Compound	Space group	Theory	Result
Pt6SnSb	P4/mmm	r2SCAN	number of electrons in occupied 5d states per Pt atom 9.1; centre of gravity of the occupied Pt 5d states with respect to the Fermi energy -3.78 eV; number of electrons in occupied 5s states per Sn atom 1.4; centre of gravity of the occupied Sn 5s states with respect to the Fermi energy -8.83 eV; number of electrons in occupied 5p states per Sn atom 2.5; centre of gravity of the occupied Sn 5p states with respect to the Fermi energy -5.81 eV
In3GaF6	Fmmm	r2SCAN	number of electrons in occupied 4p states per Ga atom 0.6; centroid of the occupied Ga 4p PDOS (E_VBM = 0) -5.60 eV; number of electrons in occupied 2p states per F atom 5.6; centroid of the occupied F 2p PDOS (E_VBM = 0) -4.36 eV
Ti3Pd4As4	Pm	r2SCAN	number of electrons in occupied 3d states per Ti atom 2.9; centre of gravity of the occupied Ti 3d states with respect to the Fermi energy -2.22 eV; number of electrons in occupied 4d states per Pd atom 9.2; centre of gravity of the occupied Pd 4d states with respect to the Fermi energy -3.79 eV; number of electrons in occupied 4s states per As atom 1.6; centre of gravity of the occupied As 4s states with respect to the Fermi energy -12.07 eV
Ti2MoAl	Fm-3m	r2SCAN	number of electrons in occupied 3d states per Ti atom 2.8; centre of gravity of the occupied Ti 3d states with respect to the Fermi energy -1.55 eV; number of electrons in occupied 4d states per Mo atom 5.5; centre of gravity of the occupied Mo 4d states with respect to the Fermi energy -1.71 eV; number of electrons in occupied 3p states per Al atom 2.6; centre of gravity of the occupied Al 3p states with respect to the Fermi energy -2.45 eV